DFT (r2SCAN) gives an In atom (with a share of the trapped electrons; neighbours O at 2.16, 2.23, 2.28 and 2.42 Å; nearest metal In at 2.86 Å; 3.99 Å from the defect) at interstitial H (charge -1; as a hydroxyl; nearest metals Zn at 2.5 Å, Zn at 2.5 Å, In at 2.6 Å, Ga at 2.7 Å and Ga at 2.9 Å) in low-density amorphous structure of InGaZnO4 at 5.53 grams per cubic centimetre (remark: a learned potential made the glass; metals trap two of the electrons, and in HSE06 such forms are almost never as stable as charge +1) a ns(defect) − ns(no defect) within the same atom's sphere of 0.14.